compound	system	theory	remark	dopant scattering potential for electrons (rms matrix element times cell volume, between states 0.73 Å⁻¹ apart and 1.51 eV from the band edge) [eV Å³]
heavily doped InGaZnO4 (R3m) in which 1.4×10²¹ thallium atoms per cm³ replace 11.1% of the gallium atoms	periodically doped crystal, Ga and Zn segregated by layer, neutral dopants, cell held at the pristine r2SCAN size and shape, no spin-orbit interaction	HSE06 on r2SCAN geometries	not checked against measurements	170